Crystal  System  Functional  Remark  Binding energy Eb of the zirconium 3d5/2 level with respect to the vacuum level of the surface without adsorbates (calibrated to one measured line) [eV]
hydroxylated (-111) surface of monoclinic ZrO2 with 4.5 bridging OH groups per nm²  surface Zr atom (bonded to 6 O, and to F of the adsorbate; 1.6 Å below the adsorbate-free surface's top heavy atom) beside intact adsorbed XeF2, areal coverage of 0.75 per square nanometer  r²SCAN ΔSCF on r²SCAN+rVV10 geometries  its lab check passed, but had no case like this; its calibration, in a metal, may not carry over; at best metastable, as a reacted form is lower; less sure for a transition metal in a compound  185.95